With r²SCAN, we obtain for orthorhombic CoMg₃O₄ (Cmmm, no. 65) (remark: doubtful: the run may have ended in a false, metastable or unconverged electronic or spin state) a calculated energy band gap of 0.40 eV. Calculations on LaHgGa2Al4 (P4/mmm) with TM yield an average volume per atom of 20.0 Å³/atom.